RPBE ΔSCF on r2SCAN+rVV10 geometries predicts that an F atom (bonded to W, and to W of the surface; one of 3 alike) of intact adsorbed WF6 on bare W(110) surface (coverage 0.88 per nm²) (remark: its lab check passed, but had no case like this; at best metastable, as a reacted form is lower) has a F 1s BE (vs. EF, one-point calibration to experiment) of 684.86 eV.
PBEsol on r2SCAN geometries gives vanadium diffusion via vacancies in TaB2 (#191) (on Ta's site, paired with a vacancy of Ta) (remark: the same calculation in r2SCAN missed its lab check) an activation energy for diffusion with a frozen-in vacancy concentration of 5.95 eV.